DFT results

Ca3Hf2O7 (Ruddlesden-Popper), Cmc21, zero stress, ideal RP cell axes, a ≤ b by r2SCAN+rVV10 (remark: not checked against measurements) → mean polar off-centring of hafnium along the a axis 0.036 angstrom, b component of the average Hf polar displacement 0.036 angstrom, avg. Hf polar shift ∥ c 0.000 angstrom, P_ionic from formal oxidation states 13.9 μC cm⁻²